RuAsSe (P-1), (-111) surface; r2SCAN+rVV10 (remark: may be polar); γ_surf 1.57 J/m²
CuPd3O4 (Pmna), temperature: 300; Boltzmann equation in r2SCAN+rVV10; mean phonon Γ/ω at 300 K (r2SCAN BTE) 0.42 %; relative coherence contribution to the lattice thermal conductivity at 300 K (BTE, r2SCAN) 0.47 %